Simulation summary

Within DFT (r2SCAN), Sc4SeS5 (space group Cm) is found to have a heat of formation of -2.09 eV per atom. CaNi3ZnAl (space group P-6m2) was studied in DFT (LDA), where its net magnetic moment μ equals 0.00 Bohr magnetons per atom.